Computed values

SevenNet-0 (machine-learned potential) predicts that Hf2Ti2NbC5 [Imm2, #44] has an enthalpy of formation of -0.9 eV per atom.
PET-OMat-S (machine-learned potential) predicts that Zr2VZn3 [R-3m, #166] has an enthalpy of formation of -0.2 eV per atom.
DFT (PBE) gives VCoNiSi6 [I4mm, #107] an enthalpy of formation of -0.3 eV per atom.
DFT (PBE) gives MgCu2ZrC2 [P4/mmm, #123] an enthalpy of formation of 0.1 eV per atom.
rVV10 gives MgSnGe2O4 [Amm2, #38] an enthalpy of formation of -1.6 eV per atom.
DFT-LDA predicts that BiAsSb2S2Te4 [Cm] has an enthalpy of formation of -0.2 eV per atom.
DFT (PBEsol) gives CoNi2PdGe2Si2 [Pm, #6] an enthalpy of formation of -0.4 eV per atom.
DFT (r2SCAN) gives InGaNAs [R3m, #160] an enthalpy of formation of -0.2 eV per atom.
WC predicts that Ge2Sc2SeTe4 [Cm, #8] (remark: doubtful: it includes the strain energy of another functional's geometry) has an enthalpy of formation of -0.8 eV per atom.
RPBE gives Al6AsP5 [P31m, #157] an enthalpy of formation of -0.6 eV per atom.
DFT (PBE) gives an isolated sheet of TaTiS2Se2 [C2/m, #12] (1 layer) (remark: doubtful: it includes the strain energy of another functional's geometry) an enthalpy of formation of -1.1 eV per atom.
MACE-MPA-0 (machine-learned potential) predicts that CrSbS3 [P3m1, #156] (remark: doubtful: it includes the strain energy of another functional's geometry) has an enthalpy of formation of -0.3 eV per atom.
PET-MAD-S 1.6 (machine-learned potential) gives AlGa5N6 [P31m, #157] an enthalpy of formation of -0.8 eV per atom.
DFT-LDA predicts that WTiO4 [I-4m2] has an enthalpy of formation of -2.8 eV per atom.
PET-OMat-S (machine-learned potential) predicts that Pt3Pd3Si2Ge [P-6] has an enthalpy of formation of -0.7 eV per atom.
PET-MAD-S 1.6 (machine-learned potential) gives an isolated sheet of NbSeTe [P-3m1, #164] (1 layer) (remark: doubtful: it includes the strain energy of another functional's geometry) an enthalpy of formation of -0.7 eV per atom.
DFT (PBEsol) predicts that In6P4SbAs [C222, #21] has an enthalpy of formation of -0.2 eV per atom.
DFT (PBE) gives an isolated sheet of NiNb2S5 [Cmcm, #63] (1 layer) (remark: doubtful: it includes the strain energy of another functional's geometry) an enthalpy of formation of -1.0 eV per atom.
DFT (PBEsol) gives Hf3TiO8 [Immm, #71] an enthalpy of formation of -3.5 eV per atom.
PW91 predicts that PtNiGeSi [Pmc21, #26] (remark: doubtful: it includes the strain energy of another functional's geometry) has an enthalpy of formation of -0.4 eV per atom.
PET-OMat-S (machine-learned potential) gives PtNiSi2 [Pmc21, #26] an enthalpy of formation of -0.6 eV per atom.
AM05 gives Li4BaP2 [I41/amd, #141] (remark: doubtful: it includes the strain energy of another functional's geometry) an enthalpy of formation of -0.6 eV per atom.
DFT (PBE) predicts that AuCuSn2 [P-3m1, #164] has an enthalpy of formation of -0.1 eV per atom.
DFT (PBEsol) predicts that TiRu3O8 [Immm, #71] has an enthalpy of formation of -1.6 eV per atom.
PET-OMAD-S (machine-learned potential) predicts that NaPtInPb [F-43m, #216] has an enthalpy of formation of -0.2 eV per atom.
PET-OMAD-S (machine-learned potential) predicts that an isolated sheet of orthorhombic GeSe (1 layer) (remark: doubtful: it includes the strain energy of another functional's geometry) has an enthalpy of formation of -0.2 eV per atom.
DFT (r2SCAN) predicts that LuAlO3 [R3c] has an enthalpy of formation of -3.6 eV per atom.
PBE+D3(BJ) gives NbW3Se8 [Pmm2, #25] an enthalpy of formation of -0.6 eV per atom.
DFT-LDA predicts that an isolated sheet of 1T-PtSe2 (1 layer) (remark: doubtful: it includes the strain energy of another functional's geometry) has an enthalpy of formation of -0.3 eV per atom.
r2SCAN+D3(BJ) predicts that a sheet of SnPtS2Se2 [P2/m] (1 layer) has an enthalpy of formation of -0.4 eV per atom.
SCAN predicts that an isolated sheet of GeSb2Te4 [R3m, #160] (1 layer) (remark: doubtful: it includes the strain energy of another functional's geometry) has an enthalpy of formation of -0.1 eV per atom.
DFT (PBE) gives Ba4Al2TaNbO12 [I4/mmm, #139] an enthalpy of formation of -2.9 eV per atom.